Simulation summary

Q: What does PW91 give for the PtAg3(111) surface in No. 221 (6.9 Å thick layer) (remark: doubtful: it includes the strain energy of another functional's geometry)?
A: The surface energy is 0.87 J/m2.